Computed values

Q: What does r2SCAN give for Fe3Ni3Rh2 in No. 47?
A: The formation energy is -0.11 eV per atom.

Task: estimate the r2SCAN result for MgRuZn2 in No. 123.
Answer: absorption of a small sphere in water (400 to 700 nm) 16 μm²/μm³ and absorption of a small sphere in water (700 to 1350 nm) 9.0 μm²/μm³

Q: What does r2SCAN+U give for Cs3Li2UCl9 in No. 164?
A: The energy above hull is 15 meV/atom and the density is 3.57 g/cm³.

Task: estimate the r2SCAN result for ErZnIn in No. 194.
Answer: bulk modulus 74 GPa

Q: What does r2SCAN give for Ca5Ni2Sb in No. 140?
A: The elastic constant (C11) is 65.7 GPa, the elastic constant (C12) is 26.9 GPa, the elastic constant (C13) is 30.1 GPa, the elastic constant (C33) is 43.1 GPa, the elastic constant (C44) is 27.1 GPa and the elastic constant (C66) is 23.3 GPa.

Q: What does r2SCAN give for Lu2Si2O7 in No. 14?
A: The electron mass (along b) is 0.47 m_e, the electron mass (at 25° from c) is 0.47 m_e and the electron mass (at 25° from the normal to the bc plane) is 0.49 m_e.

Q: What does r2SCAN give for TaSi in Immm?
A: The field gradient Vzz (Ta) is 10.9 ×10²¹ V/m², the field gradient's asymmetry (Ta) is 0.89, the quadrupole coupling size (Ta) is 833 MHz, the highest NQR line (Ta) is 163 MHz, the field gradient Vzz (Si) is -3.11 ×10²¹ V/m² and the field gradient's asymmetry (Si) is 0.49.

Q: What does r2SCAN+rVV10 give for Cs2KAsCl6 in Fm-3m?
A: The formation energy is -1.78 eV per atom.